Simulation summary

[r2SCAN+U] copper bismuth oxide (Bi2CuO4) (#130): shear modulus = 28 GPa, Young's modulus = 72 GPa
[r2SCAN+rVV10] bismuth arsenide (BiAs) (#160): shear modulus = 26 GPa, Young's modulus = 66 GPa
[r2SCAN meta-GGA] AlIrZr (#38): shear modulus = 87 GPa, Young's modulus = 225 GPa
[r2SCAN meta-GGA] Pd5Te6 (C2/m): shear modulus = 18 GPa, Young's modulus = 50 GPa
[r2SCAN+rVV10] 2H-molybdenum diselenide: shear modulus = 35 GPa, Young's modulus = 85 GPa
[r2SCAN+rVV10] GaNaSe4Zn2 (#121): shear modulus = 17 GPa, Young's modulus = 46 GPa
[r2SCAN+rVV10] CuInGeSe4 (I-4): shear modulus = 20 GPa, Young's modulus = 52 GPa
[r2SCAN+rVV10] I2La2Sb (#166): shear modulus = 12 GPa, Young's modulus = 32 GPa
[r2SCAN meta-GGA] PtTb2Zn (#225): shear modulus = 36 GPa, Young's modulus = 96 GPa
[r2SCAN+rVV10] half-Heusler NiSnTh: shear modulus = 54 GPa, Young's modulus = 140 GPa
[r2SCAN+rVV10] Cs15I48RbTa8 (#216): shear modulus = 6 GPa, Young's modulus = 16 GPa
[r2SCAN+rVV10] RhPdB (P21/m): shear modulus = 61 GPa, Young's modulus = 167 GPa
[r2SCAN meta-GGA] Mn2SbTe (#187): shear modulus = 21 GPa, Young's modulus = 55 GPa
[r2SCAN+rVV10] stibioclaudetite (AsO3Sb) (#14): shear modulus = 19 GPa, Young's modulus = 45 GPa
[r2SCAN meta-GGA] Cu3Ta (#59): shear modulus = 66 GPa, Young's modulus = 177 GPa
[r2SCAN+U+rVV10] CuC2S2O6F6 (P-1): shear modulus = 12 GPa, Young's modulus = 31 GPa